Crystal	Symmetry	Method	Calculated band gap [eV]
rhombohedral ordered Mg0.5Zn0.5Ga0.5Al1.5O4	R3m, rhombohedral	PBE0@PBE	6.55